r²SCAN run on K3NaP2O7 (C222_1) finished: density-of-states mass of conduction electrons = 0.52 mₑ, effective density of states at the conduction band edge at 300 K = 9.5e+18 cm^-3, energy separation to the next conduction band = 0.72 eV, hole effective mass = 26 mₑ, DOS effective mass m*_DOS (holes) = 17 mₑ, effective DOS Nv (T = 300 K) = 1.8e+21 cm^-3
r2SCAN+U+rVV10 run on KPbVBr6 (P-31c) finished: density-of-states mass of conduction electrons = 12 mₑ, effective density of states at the conduction band edge at 300 K = 1e+21 cm^-3, gap to the next-higher conduction band in the same spin channel = 0.00 eV, energy separation to the opposite-spin conduction band minimum = 1.31 eV, hole effective mass = 4.3 mₑ, DOS effective mass m*_DOS (holes) = 6.1 mₑ
r2SCAN+rVV10 run on CsBiSe2 (R3m) finished: density-of-states mass of conduction electrons = 0.26 mₑ, effective density of states at the conduction band edge at 300 K = 3.4e+18 cm^-3, energy separation to the next conduction band = 1.39 eV, hole effective mass = 1.6 mₑ, DOS effective mass m*_DOS (holes) = 7.5 mₑ, effective DOS Nv (T = 300 K) = 5.1e+20 cm^-3
r2SCAN+rVV10 run on anti-Ruddlesden–Popper Ba4As2O (I4/mmm) finished: density-of-states mass of conduction electrons = 0.33 mₑ, effective density of states at the conduction band edge at 300 K = 4.7e+18 cm^-3, energy separation to the next conduction band = 0.51 eV, hole effective mass = 0.45 mₑ, DOS effective mass m*_DOS (holes) = 0.99 mₑ, effective DOS Nv (T = 300 K) = 2.5e+19 cm^-3
r2SCAN+U run on SrMgVF6 (P-31c) finished: density-of-states mass of conduction electrons = 0.35 mₑ, effective density of states at the conduction band edge at 300 K = 5.2e+18 cm^-3, gap to the next-higher conduction band in the same spin channel = 1.26 eV, energy separation to the opposite-spin conduction band minimum = 0.23 eV, DOS effective mass m*_DOS (holes) = 41 mₑ, effective DOS Nv (T = 300 K) = 6.5e+21 cm^-3
r2SCAN+U+rVV10 run on KMnPuCl6 (P-31c) finished: density-of-states mass of conduction electrons = 22 mₑ, effective density of states at the conduction band edge at 300 K = 2.6e+21 cm^-3, gap to the next-higher conduction band in the same spin channel = 0.09 eV, DOS effective mass m*_DOS (holes) = 25 mₑ, effective DOS Nv (T = 300 K) = 3.1e+21 cm^-3, energy separation to the next valence band of the same spin = 0.06 eV
r2SCAN+rVV10 run on C6H8Be2F6N4 (C2/c) finished: density-of-states mass of conduction electrons = 4.9 mₑ, effective density of states at the conduction band edge at 300 K = 2.7e+20 cm^-3, energy separation to the next conduction band = 0.00 eV, hole effective mass = 2.9 mₑ, DOS effective mass m*_DOS (holes) = 7.7 mₑ, effective DOS Nv (T = 300 K) = 5.4e+20 cm^-3
r²SCAN run on Rb2NaHgF6 (I4/m) finished: density-of-states mass of conduction electrons = 2.5 mₑ, effective density of states at the conduction band edge at 300 K = 1e+20 cm^-3, energy separation to the opposite-spin conduction band minimum = 4.01 eV, hole effective mass = 6.4 mₑ, DOS effective mass m*_DOS (holes) = 5.2 mₑ, effective DOS Nv (T = 300 K) = 2.9e+20 cm^-3